formula  space group  system  method  remark  result
diamond cubic Si  Fd-3m  N on Si's site next to Sn on Si's site, charge -1, Cs but nearly C3v symmetry, local vibrational mode: the highest of 2  HSE06 at r²SCAN's lattice  -  harmonic wavenumber (64-site cell, one k-point) 692 cm-1
amorphous SiO2 surface with 4.1 OH groups per nm²  -  band of the antisymmetric deformation of SiH3 bonded to O (2 modes per cell) at the reacting site after the step O-H* + SiH3(NiPr2) → O-SiH3* + HNiPr2, 1.5 nm² cell  DFT (PBEsol)  such values missed their lab check in r2SCAN+rVV10; one small patch, and a learned potential made the glass; the product may have lower forms  harmonic wavenumber (intensity-weighted mean) 899 cm-1